Calculated properties

compound & method & remark & valence band offset (bottom layer relative to the top layer) [eV] \\
\hline
HfSeS on WSeS & r2SCAN+rVV10 with HSE06 band edges & this method failed a lab check: barrier for holes & 0.232 \\
2D heterostructure BN/SnSe$_2$ & r2SCAN+rVV10 with HSE06 band edges & this method failed a lab check: barrier for holes & 0.228 \\
WTe2 on MoS2 & r2SCAN+rVV10 with HSE06 band edges & this method failed a lab check: barrier for holes & -1.45 \\
Bi2Te3 on PtS2 & r2SCAN+rVV10 with HSE06 band edges & this method failed a lab check: barrier for holes & -1.14 \\